Crystal & Space group & System & Theory & Remark & Result \\
\hline
diamond cubic Si & Fd-3m & Sn on Si's site next to interstitial C, in its lowest form at each charge & HSE06 & - & variation in defect formation energy with Fermi level at the top of the valence band, charge state -1, isotropic volume change of -1.5% 166 meV; variation in defect formation energy with Fermi level at the top of the valence band, charge state -1, isotropic volume change of +1.5% -164 meV; ΔE$_{form}$ (-1% strain, uniaxial stress ∥ [110], q = -1, E$_{F}$ at VBM, most stable orientation) -146 meV; ΔE$_{form}$ (+1% strain, uniaxial stress ∥ [110], q = -1, E$_{F}$ at VBM, most stable orientation) -163 meV \\
cubic diamond (C) & - & substitutional F, lowest-energy configuration for each charge state & HSE06 & - & variation in defect formation energy with Fermi level at the top of the valence band, charge state +1, isotropic volume change of -1.5% 274 meV; variation in defect formation energy with Fermi level at the top of the valence band, charge state +1, isotropic volume change of +1.5% -272 meV; ΔE$_{f}$ at -2% biaxial strain in the (001) plane, lowest-energy defect orientation, q = +1, E$_{F}$ = E$_{VBM}$ 600 meV; ΔE$_{f}$ at +2% biaxial strain in the (001) plane, lowest-energy defect orientation, q = +1, E$_{F}$ = E$_{VBM}$ -460 meV; ΔE$_{form}$ (-1% strain, uniaxial stress ∥ [110], q = +1, E$_{F}$ at VBM, most stable orientation) 167 meV; ΔE$_{form}$ (+1% strain, uniaxial stress ∥ [110], q = +1, E$_{F}$ at VBM, most stable orientation) -127 meV \\
ferroelectric orthorhombic HfO$_{2}$ & - & oxygen divacancy, lowest-energy configuration for each charge state & HSE06 & not checked against measurements & ΔE$_{f}$ (q = 0) at a hydrostatic volume change ΔV/V$_{0}$ = -1.5% -94 meV; ΔE$_{f}$ (q = 0) at a hydrostatic volume change ΔV/V$_{0}$ = +1.5% 78 meV; strain-induced shift in formation energy under -2% in-plane biaxial strain on (001), charge state q = 0 -108 meV; strain-induced shift in formation energy under +2% in-plane biaxial strain on (001), charge state q = 0 6 meV; ΔE$_{f}$ (q = 0) at -1% strain under uniaxial stress along [100] -13 meV; ΔE$_{f}$ (q = 0) at +1% strain under uniaxial stress along [100] 4 meV \\
beta-Ga2O3 & C2/m & Co on Ga's site, in its lowest form at each charge & HSE06 & the supercell may bias an open shell's anisotropy; not checked against measurements & variation in defect formation energy with Fermi level at the top of the valence band, charge state +1, isotropic volume change of -1.5% -87 meV; variation in defect formation energy with Fermi level at the top of the valence band, charge state +1, isotropic volume change of +1.5% 83 meV; strain-induced shift in formation energy under -2% in-plane biaxial strain on (001), q = +1, E$_{F}$ = E$_{VBM}$ -184 meV; strain-induced shift in formation energy under +2% in-plane biaxial strain on (001), q = +1, E$_{F}$ = E$_{VBM}$ 259 meV; ΔE$_{f}$ (q = +1, E$_{F}$ = E$_{VBM}$) at -1% strain under uniaxial stress along [100] -34 meV; ΔE$_{f}$ (q = +1, E$_{F}$ = E$_{VBM}$) at +1% strain under uniaxial stress along [100] 35 meV \\